Task: estimate the r2SCAN result for Sc₃Sb₂P (No. 70).
Answer: plasma frequency 2.67 eV, rms Fermi velocity 6.23 ×10⁵ m/s, resistivity times mean free path 44.3 ×10⁻¹⁶ Ω m², lowest plasma frequency 2.60 eV, highest plasma frequency 2.77 eV and resistivity times mean free path along best axis 41.3 ×10⁻¹⁶ Ω m²

Task: estimate the r2SCAN result for Ca₃AuO (No. 221).
Answer: volume 21 Å³ per atom